Calculated properties

Compound	System	Method	Remark	Result
gaseous IrH(PF3)	name: hydrido(trifluorophosphine)iridium	G0W0@ωB97X-D3(BJ)//ωB97X-D3(BJ)	not checked against measurements	binding energy of occupied level 13 (counted from the highest, with levels of like energy grouped) 38.1 eV; binding energy of occupied level 14 (counted from the highest, with levels of like energy grouped) 39.6 eV
gaseous SiCl2(SMe)	name: dichloro(methanethiolato)silicon	G0W0@ωB97X-D3(BJ)//ωB97X-D3(BJ)	not checked against measurements	binding energy of occupied level 13 (counted from the highest, with levels of like energy grouped) 16.8 eV; binding energy of occupied level 14 (counted from the highest, with levels of like energy grouped) 17.2 eV; binding energy of occupied level 15 (counted from the highest, with levels of like energy grouped) 21.2 eV; binding energy of occupied level 16 (counted from the highest, with levels of like energy grouped) 24.7 eV; binding energy of occupied level 17 (counted from the highest, with levels of like energy grouped) 25.3 eV; binding energy of occupied level 18 (counted from the highest, with levels of like energy grouped) 26.0 eV
gaseous WF5(NiPr2)	name: (diisopropylamido)pentafluorotungsten	G0W0@ωB97X-D3(BJ)//ωB97X-D3(BJ)	not checked against measurements	binding energy of occupied level 13 (counted from the highest, with levels of like energy grouped) 14.8 eV; binding energy of occupied level 14 (counted from the highest, with levels of like energy grouped) 15.0 eV; binding energy of occupied level 15 (counted from the highest, with levels of like energy grouped) 15.4 eV; binding energy of occupied level 16 (counted from the highest, with levels of like energy grouped) 15.6 eV; binding energy of occupied level 17 (counted from the highest, with levels of like energy grouped) 15.7 eV; binding energy of occupied level 18 (counted from the highest, with levels of like energy grouped) 16.0 eV
gaseous As(iPr)3	name: triisopropylarsine	G0W0@ωB97X-D3(BJ)//ωB97X-D3(BJ)	not checked against measurements	binding energy of occupied level 13 (counted from the highest, with levels of like energy grouped) 20.3 eV; binding energy of occupied level 14 (counted from the highest, with levels of like energy grouped) 22.2 eV; binding energy of occupied level 15 (counted from the highest, with levels of like energy grouped) 24.6 eV; binding energy of occupied level 16 (counted from the highest, with levels of like energy grouped) 25.1 eV
gaseous Ru(CO)4(PH3)	name: tetracarbonyl(phosphine)ruthenium	G0W0@ωB97X-D3(BJ)//ωB97X-D3(BJ)	not checked against measurements	binding energy of occupied level 13 (counted from the highest, with levels of like energy grouped) 16.6 eV; binding energy of occupied level 14 (counted from the highest, with levels of like energy grouped) 18.5 eV; binding energy of occupied level 15 (counted from the highest, with levels of like energy grouped) 19.0 eV; binding energy of occupied level 16 (counted from the highest, with levels of like energy grouped) 19.3 eV; binding energy of occupied level 17 (counted from the highest, with levels of like energy grouped) 21.8 eV; binding energy of occupied level 18 (counted from the highest, with levels of like energy grouped) 34.2 eV
gaseous ReOBr	name: bromooxorhenium	G0W0@ωB97X-D3(BJ)//ωB97X-D3(BJ)	not checked against measurements	binding energy of occupied level 13 (counted from the highest, with levels of like energy grouped) 24.5 eV; binding energy of occupied level 14 (counted from the highest, with levels of like energy grouped) 29.3 eV
gaseous Hf(NMe2)3(OH)	name: tris(dimethylamido)(hydroxo)hafnium	G0W0@ωB97X-D3(BJ)//ωB97X-D3(BJ)	not checked against measurements	binding energy of occupied level 13 (counted from the highest, with levels of like energy grouped) 26.8 eV; binding energy of occupied level 14 (counted from the highest, with levels of like energy grouped) 29.4 eV
gaseous GaFBr	name: bromofluorogallium	G0W0@ωB97X-D3(BJ)//ωB97X-D3(BJ)	not checked against measurements	binding energy of occupied level 13 (counted from the highest, with levels of like energy grouped) 35.4 eV
gaseous Pd(OH)(hfac)	name: (hexafluoroacetylacetonato)(hydroxo)palladium	G0W0@ωB97X-D3(BJ)//ωB97X-D3(BJ)	not checked against measurements	binding energy of occupied level 13 (counted from the highest, with levels of like energy grouped) 16.4 eV; binding energy of occupied level 14 (counted from the highest, with levels of like energy grouped) 17.1 eV; binding energy of occupied level 15 (counted from the highest, with levels of like energy grouped) 17.2 eV; binding energy of occupied level 16 (counted from the highest, with levels of like energy grouped) 17.4 eV; binding energy of occupied level 17 (counted from the highest, with levels of like energy grouped) 18.0 eV; binding energy of occupied level 18 (counted from the highest, with levels of like energy grouped) 18.9 eV
gaseous TiCl3(NEtMe)	name: trichloro(ethylmethylamido)titanium	G0W0@ωB97X-D3(BJ)//ωB97X-D3(BJ)	not checked against measurements	binding energy of occupied level 13 (counted from the highest, with levels of like energy grouped) 16.6 eV; binding energy of occupied level 14 (counted from the highest, with levels of like energy grouped) 17.0 eV; binding energy of occupied level 15 (counted from the highest, with levels of like energy grouped) 20.1 eV; binding energy of occupied level 16 (counted from the highest, with levels of like energy grouped) 22.5 eV; binding energy of occupied level 17 (counted from the highest, with levels of like energy grouped) 24.2 eV; binding energy of occupied level 18 (counted from the highest, with levels of like energy grouped) 24.7 eV
gaseous Mo(iPrCp)H	name: hydrido(isopropylcyclopentadienyl)molybdenum	G0W0@ωB97X-D3(BJ)//ωB97X-D3(BJ)	not checked against measurements; a ground state's spin is unsure	binding energy of occupied level 13 (counted from the highest, with levels of like energy grouped) 13.2 eV; binding energy of occupied level 14 (counted from the highest, with levels of like energy grouped) 13.3 eV; binding energy of occupied level 15 (counted from the highest, with levels of like energy grouped) 13.8 eV; binding energy of occupied level 16 (counted from the highest, with levels of like energy grouped) 14.1 eV; binding energy of occupied level 17 (counted from the highest, with levels of like energy grouped) 14.7 eV; binding energy of occupied level 18 (counted from the highest, with levels of like energy grouped) 15.0 eV
gaseous RuCl2(CO)3	name: tricarbonyldichlororuthenium	G0W0@ωB97X-D3(BJ)//ωB97X-D3(BJ)	not checked against measurements	binding energy of occupied level 13 (counted from the highest, with levels of like energy grouped) 36.4 eV
gaseous AuMe3(PMe3)	name: trimethyl(trimethylphosphine)gold	G0W0@ωB97X-D3(BJ)//ωB97X-D3(BJ)	not checked against measurements	binding energy of occupied level 13 (counted from the highest, with levels of like energy grouped) 14.9 eV; binding energy of occupied level 14 (counted from the highest, with levels of like energy grouped) 15.6 eV; binding energy of occupied level 15 (counted from the highest, with levels of like energy grouped) 16.0 eV; binding energy of occupied level 16 (counted from the highest, with levels of like energy grouped) 18.6 eV; binding energy of occupied level 17 (counted from the highest, with levels of like energy grouped) 20.7 eV; binding energy of occupied level 18 (counted from the highest, with levels of like energy grouped) 21.3 eV
gaseous BMe(PH3)	name: methyl(phosphine)boron	G0W0@ωB97X-D3(BJ)//ωB97X-D3(BJ)	not checked against measurements; a ground state's spin is unsure	binding energy of occupied level 13 (counted from the highest, with levels of like energy grouped) 22.3 eV
gaseous TiF2(NMe2)2	name: bis(dimethylamido)difluorotitanium	G0W0@ωB97X-D3(BJ)//ωB97X-D3(BJ)	not checked against measurements	binding energy of occupied level 13 (counted from the highest, with levels of like energy grouped) 15.4 eV; binding energy of occupied level 14 (counted from the highest, with levels of like energy grouped) 15.7 eV; binding energy of occupied level 15 (counted from the highest, with levels of like energy grouped) 15.8 eV; binding energy of occupied level 16 (counted from the highest, with levels of like energy grouped) 16.2 eV; binding energy of occupied level 17 (counted from the highest, with levels of like energy grouped) 20.2 eV; binding energy of occupied level 18 (counted from the highest, with levels of like energy grouped) 23.2 eV
gaseous W(OMe)3	name: trimethoxotungsten	G0W0@ωB97X-D3(BJ)//ωB97X-D3(BJ)	not checked against measurements	binding energy of occupied level 13 (counted from the highest, with levels of like energy grouped) 15.9 eV; binding energy of occupied level 14 (counted from the highest, with levels of like energy grouped) 15.9 eV; binding energy of occupied level 15 (counted from the highest, with levels of like energy grouped) 16.1 eV; binding energy of occupied level 16 (counted from the highest, with levels of like energy grouped) 17.0 eV; binding energy of occupied level 17 (counted from the highest, with levels of like energy grouped) 21.7 eV; binding energy of occupied level 18 (counted from the highest, with levels of like energy grouped) 22.3 eV